Calculated properties

Formula; Symmetry; Functional; Depth of the other spin channel's band edge below the valence band maximum [eV]; Opposite-spin CBM relative to the overall CBM [eV]
Ag5PdF8; I-4; DFT-r2SCAN; 0.17; 1.03
Mn3O5(OH); Cm; r2SCAN+U; 0.70; 0.27
Rb2AcUTe4; P2/m; r2SCAN+rVV10; 1.52; 0.24
MgInVCl6; C2; r2SCAN+U+rVV10; 0.02; 1.32
Am2Hf2O7; Fd-3m; DFT-r2SCAN; 2.18; 1.63
V3SBr7; Cm; r2SCAN+U+rVV10; 0.57; 1.07
Ce2Br5Cl; Pm; r2SCAN+U; 0.63; 0.89
CrGeIrO6; P42nm; r2SCAN+U; 0.06; 2.52